* α-cristobalite SiO2(101) with 4.9 single silanols per nm², MoCl5 adsorbed on a full inhibitor layer of (dimethylamino)trimethylsilane (bound by SiMe3(NMe2) + H* → SiC3H9* + C2H7N; 2.5 per nm²), 1.63 nm² cell, gas at 10 Pa: transition-state theory on optB88-vdW//r2SCAN+rVV10 (remark: not checked against measurements; with estimated vibrations) log10 of the equilibrium fractional coverage by the intact molecule, ignoring reactions (400 °C) -8.9
* a-HfO2 (F coverage: 6.7 nm⁻²), MoO2Cl2 adsorbed on a full inhibitor layer of (dimethylamino)trimethylsilane (bound by SiMe3(NMe2) + F* → C2H6N* + SiC3H9F; 2.5 per nm²), 1.19 nm² cell, gas at 10 Pa: transition-state theory on ωB97M-V//r2SCAN+rVV10 (remark: not checked against measurements; one patch of a glass that a learned potential made; the slab has a lower form; with estimated vibrations) log10 of the equilibrium fractional coverage by the intact molecule, ignoring reactions (400 °C) -4.8
* bare TiN(100) slab, H2 adsorbed on a full inhibitor layer of ethanethiol (bound by EtSH → C2H5S* + ½ H2; 5.0 per nm²), 1.78 nm² cell, gas at 10 Pa: transition-state theory on optB88-vdW//r2SCAN+rVV10 (remark: r2SCAN+rVV10 missed its lab check on layers' densities and losses) log10 of the equilibrium fractional coverage by the intact molecule, ignoring reactions (250 °C) -10.5
* bare W(110), tetrakis(dimethylamido)hafnium adsorbed on a full inhibitor layer of (3-aminopropyl)triethoxysilane (bound by APTES → SiC7H18NO2* + C2H5O*; 1.3 per nm²), less one molecule per cell,, 1.48 nm² cell, gas at 10 Pa: transition-state theory on rev-vdW-DF2//r2SCAN+rVV10 (remark: not checked against measurements; the inhibitors move aside, over an unknown barrier; with estimated vibrations) log10 of the equilibrium fractional coverage by the intact molecule, ignoring reactions (250 °C) -0.1
* clean (0001) facet of Ru, bis(acetylacetonato)dicarbonylruthenium adsorbed on a full inhibitor layer of acetic acid (bound by AcOH → C2H3O2* + ½ H2; 7.6 per nm²), less one molecule per cell,, 1.57 nm² cell, gas at 10 Pa: transition-state theory on r2SCAN+rVV10 (remark: not checked against measurements; with estimated vibrations) log10 of the equilibrium fractional coverage by the intact molecule, ignoring reactions (250 °C) -6.6
* bare Cu(111), bis(cyclopentadienyl)dimethylhafnium adsorbed on a full inhibitor layer of 3-hexyne (bound by hexyne → C6H9* + ½ H2; 2.7 per nm²), 1.48 nm² cell, gas at 10 Pa: transition-state theory on optB88-vdW//r2SCAN+rVV10 (remark: not checked against measurements; with estimated vibrations) log10 of the equilibrium fractional coverage by the intact molecule, ignoring reactions (250 °C) -7.6